Ba2SrTeO6 (R-3), Te-site Sb (Sb_Te) | r²SCAN with HSE06 band edges | zero-phonon line for electron capture in charge state 0 4.05 eV | Franck–Condon relaxation energy on electron trapping by the 0 charge state 1.38 eV | mean phonon energy of the q → q − 1 electron-capture transition with q = 0 50 meV | lower limit of the Huang-Rhys parameter for electron capture at q = 0 27.9 | classical electron capture barrier for charge state 0 1.28 eV | peak photon energy emitted if electron capture by the 0 charge state is radiative 2.66 eV
La3CuGeS7 (P63), Nd on La's site | r²SCAN with HSE06 band edges (remark: further charges may be stable) | number of unpaired spins in the +1 charge state (4f electrons not counted) 1 | number of unpaired spins in the 0 charge state (4f electrons not counted) 0.00 | number of unpaired spins in the -2 charge state (4f electrons not counted) 0.00
MgHgCd2S4 (I-42m), Hg on the Cd site (Hg_Cd), in the growth that favours it most | r²SCAN+rVV10 with HSE06 band edges | formation energy for EF in the middle of the band gap 0.10 eV
B1 magnesium oxide, Au interstitial defect (Au_i) | r²SCAN with HSE06 band edges (remark: further charges may be stable) | charge-state transition level (0/1−) referenced to the VBM 5.38 eV | charge-state transition level (0/1−) under the CBM 1.16 eV
PbFCl-type yttrium fluorosulfide, Y-site Zr (Zr_Y) | r²SCAN with HSE06 band edges (remark: further charges may be stable) | number of singly occupied orbitals in the +1 charge state 0.00 | number of singly occupied orbitals in the 0 charge state 1
MgBeSn2P4 (I-4), H interstitial defect (H_i), in the growth that favours it most | r²SCAN with HSE06 band edges | defect formation energy ΔHD,q (q = +1, EF = EV) 0.55 eV | defect formation energy ΔHD,q (q = 0, EF = EV) 2.07 eV | defect formation energy ΔHD,q (q = -1, EF = EV) 3.04 eV
La(CN2)Cl (P21/m), La vacancy defect (Vac_La) | DFT-HSE06 (remark: further charges may be stable) | charge-state transition level (1+/1−) referenced to the VBM 0.68 eV | charge-state transition level (1+/1−) under the CBM 3.98 eV | charge-state transition level (1−/3−) referenced to the VBM 1.49 eV | charge-state transition level (1−/3−) under the CBM 3.17 eV
ordered CuAlTe<sub>1.5</sub>Se<sub>0.5</sub> (C2, #5), Cu-site Er | r²SCAN+rVV10 with HSE06 band edges (remark: further charges may be stable; 4f levels left out) | charge-state transition level (2+/0) referenced to the VBM 1.01 eV | charge-state transition level (2+/0) under the CBM 1.03 eV | charge-state transition level (0/2−) referenced to the VBM 1.99 eV | charge-state transition level (0/2−) under the CBM 0.06 eV